RPBE//rev-vdW-DF2 run on CCHCHCHC* on Ir(100) (remark: the same calculation in rev-vdW-DF2 missed its lab check) finished: formation energy (reference species: CH4(g), H2(g)) = 6.08 eV
RPBE//rev-vdW-DF2 run on CH3CHOH adsorbed on (111)-oriented rhodium after prior adsorption of 1.9 C₅H₅ groups per nm², periodic surface cell of 1.57 square nanometres (remark: the same calculation in rev-vdW-DF2 missed its lab check on clean surfaces) finished: formation energy relative to CH4(g), H2O(g) and H2(g) = 2.71 eV